r2SCAN run on In2Ga3Sb5 in Cm, neutral Ga interstitial, 30-atom cell, from the pure elements finished: formation energy E_f = 1.9 eV
HSE06@PBE run on germanium disulfide in P4₂/nmc, nanosheet, 1 layer finished: calculated direct band gap = 2.780 eV
PBE run on CdZn₃S₃Se in Cm, Sb_Se, under +1.6% of biaxial strain in the (001) plane (on the ordered crystal's own axes), 1 in 4 finished: substitution energy = 2.3 eV
r2SCAN run on lithium gallate(001) surface in I4₁/amd, 6.4 Å film finished: E_vac − E_VBM = 5.9 eV
r2SCAN run on InGaSe2, sheet finished: EA = 4.0 eV
optB88-vdW run on TaNbW₂Se₈ in Pmm2 finished: density of states within about 0.4 eV of the Fermi energy = 0.384 states/eV per atom
HSE06@PBE run on Zn₄SnSiO₈ in I4̄ finished: calculated max. energy gap near EF = 3.614 eV, calculated E_LUMO − E_HOMO = 3.614 eV
PBEsol run on Ti₃Zr₂N₅ in C2/m finished: calculated density = 6.339 g/cm3, average nearest-neighbor distance ⟨dNN⟩ = 2.126 Å, unit-cell edge length a = 9.729 Å, unit-cell parameter b = 4.377 Å, length of lattice vector c = 6.878 Å, conventional unit cell angle β = 134.9 deg
PBEsol run on beta-Sn-type indium antimonide finished: unit-cell edge length a = 5.807 Å, length of lattice vector c = 3.172 Å, calculated density = 7.346 g/cm3, average nearest-neighbor distance ⟨dNN⟩ = 3.010 Å, minimum nearest-neighbour distance = 3.010 Å [measured: InSb (cubic, F-43m): density = 5.775 g/cm³ (300 K)]
HSE06@PBE run on CaCdS₂O₈(010) surface in Amm2, 10.4 Å film finished: calculated band gap = 5.6 eV
LDA run on monoclinic cobalt monogermanide(100) surface in C2/m, 17.1 Å film finished: vacuum work function = 4.3 eV
HSEsol run on β-silicon nitride, neutral v_Si, 28-atom cell finished: calculated max. energy gap near EF = 3.067 eV, total spin moment per cell = 4 μB, maximum site-projected spin moment = 0.755 μB [measured: undoped Si3N4 (amorphous): band gap = 5.0 eV (approximate value)]
PBE run on MgGeSi₂N₄ in I4̄ (remark: doubtful) finished: E_f = -0.6 eV/atom
PBEsol+D3 run on fluorite-type Al2Cu in Fm-3m, (110) surface, 12.2 Å film (remark: doubtful) finished: density of states within about 0.2 eV of the Fermi energy = 0.342 states/eV per atom
LDA run on Li₂AgCd, slab cut parallel to the (100) plane, about 11 Å thick ({110} on the underlying cubic axes) finished: vacuum work function = 4.0 eV
PBE run on Co₂GeSi(100) surface in P2₁, 13.6 Å film finished: vacuum work function = 4.5 eV
rev-vdW-DF2 run on W₂MoGe₂Si₄(100) surface in Fmm2, 9.2 Å film finished: density of states within about 0.2 eV of the Fermi energy = 0.586 states/eV per atom
PBEsol run on KO₃Br, slab cut parallel to the (112̄0) plane, about 12 Å thick finished: EA = 2.5 eV
PBEsol run on Cd₂SSe in P3m1, Mg_Cd (site 3 of 6), 1 in 18 finished: unit-cell edge length a = 4.208 Å, length of lattice vector c = 20.62 Å, doped-site bond distance d_avg, averaged over the 4 nearest neighbours = 2.507 Å, volumetric strain based on volume per atom = -0.476 %
PBEsol run on Te₂Se(100) surface in C2, 7.2 Å film finished: average nearest-neighbor distance ⟨dNN⟩ = 2.631 Å, film thickness measured between the outermost atomic centers = 5.540 Å, minimum nearest-neighbour distance = 2.602 Å
r2SCAN+D3(BJ)-ATM run on Cd₂Zn₃S₃Te₂ in R3m, Sb_Te (site 2 of 2), 1 in 8 (remark: doubtful: the moment doesn't fit the electron count, so bands are partly filled on this k-mesh) finished: total spin moment per cell = 0.556 μB, maximum site-projected spin moment = 0.102 μB
rev-vdW-DF2 run on WSeTe in P63mc, sheet, 3 layers (remark: doubtful) finished: EA = 5.3 eV
r2SCAN+rVV10 run on TaWSe₄ in P6̄m2, As_Se (next to 3 W), under +0.5% of biaxial strain in the (0001) plane, 25% As finished: density of states within about 0.4 eV of the Fermi energy = 0.587 states/eV per atom
rVV10 run on SnPt₃S₄Se₄ in P2/m, Cl_S (site 2 of 2), 25% Cl finished: unit-cell edge length a = 6.478 Å, unit-cell parameter b = 3.803 Å, length of lattice vector c = 10.95 Å, doped-site bond distance d_avg, averaged over the 3 nearest neighbours = 2.724 Å, volumetric strain based on volume per atom = 3.346 %